First-principles data

| compound | symmetry | case | method | remark | result |
|---|---|---|---|---|---|
| TiSi2 | Fddd | free-standing 1.24 nm thick (010) film, with a the shortest axis and c the longest, 18 atomic layers, both faces Si-terminated and cut 0.72 Å above the next Ti layer, with 4.9 F atoms/nm² adsorbed in an ordered layer on the top face, 300 K, current along [100], by projection on atomic spheres | DFT (r2SCAN) | - | relative contribution of atomic layer 6 from the top (silicon) to the ballistic conductance 1.5 %; relative contribution of atomic layer 7 from the top (silicon) to the ballistic conductance 1.1 %; relative contribution of atomic layer 8 from the top (titanium) to the ballistic conductance 11.0 %; relative contribution of atomic layer 9 from the top (silicon) to the ballistic conductance 1.4 %; relative contribution of atomic layer 10 from the top (silicon) to the ballistic conductance 1.3 %; relative contribution of atomic layer 11 from the top (titanium) to the ballistic conductance 13.3 % |
| amorphous HfO₂ with a surface OH density of 6.7 nm⁻² | - | surface Hf atom (bonded to 6 O, and to F of the adsorbate; 3.3 Å below the adsorbate-free surface's top heavy atom) beside intact adsorbed SF4, areal coverage of 0.84 per square nanometer | r2SCAN on r2SCAN+rVV10 geometries | one small patch, and a learned potential made the glass | ground-state q_Bader(Hf) 2.64 e; net Bader charge of the core-ionized hafnium atom, core-hole charge included 2.79 e |
| gas-phase dissociative ionization e⁻ + WCp(CO) → WCp + CO⁺ + 2 e⁻ | - | - | CCSD(T)//ωB97X-D3(BJ) | not checked against measurements; a ground state's spin is unsure; a structure keeps a stray imaginary mode | E_th (thermochemical, 0 K) 16.19 eV |
| amorphous gallium zinc oxide with an atomic Ga:Zn ratio of 2:1 | - | O atom (bonded to 2 Ga and 1 Zn at 1.87 to 1.99 Å), melt-quench model no. 8, without defects | LAK on r2SCAN geometries | such values missed their lab check; a learned potential made the glass | electric quadrupole coupling constant C_Q of the O-17 nucleus 4.15 MHz |
| Pca2₁ HfO₂ with 6.25% Gd on cation sites, compensated by vacancies on 1.56% of O sites | - | (111) epitaxial film, biaxial strain of +2%, alloy modelled by one Hf₃₀Gd₂O₆₃ SQS, spatially uniform switching by oxygen transit through the metal planes, via Pbcm | DFT (PBEsol) | not checked against measurements | ferroelectric switching barrier 170.0 meV per formula unit; ΔE(reversed − initial), same dopant site occupancy -2.3 meV per formula unit; P_s = ΔP/2 along the c axis 70.2 μC/cm2 |
| additional iron atom in the amorphous Al₂O₃ matrix | - | in the 0 charge state, mean over the most stable site of each cell | DFT (r2SCAN) | this method missed its lab check; a learned potential made the glass | d_NN of Fe 1.97 Å |
| the reaction NH2NH* → NH2* + NH* on Ir(100) | - | - | harmonic transition-state theory on RPBE//rev-vdW-DF2 | - | 200 °C forward rate constant, log10(k/s⁻¹) 10.5; 300 °C forward rate constant, log10(k/s⁻¹) 11.0; 400 °C forward rate constant, log10(k/s⁻¹) 11.4; log10 k_b (s⁻¹ per site, unit coverages) at 300 °C -3.0 |
| sodium and indium co-doped ZnO, hexagonal BN-like polymorph with planarity enforced, 4.17% and 4.17% of cation sites respectively | - | zero stress, one Zn₄₄Na₂In₂O₄₈ special quasirandom structure (SQS) | DFT (r2SCAN) | not checked against measurements | unit-cell dimension a 3.448 Å; unit-cell parameter c 4.480 Å |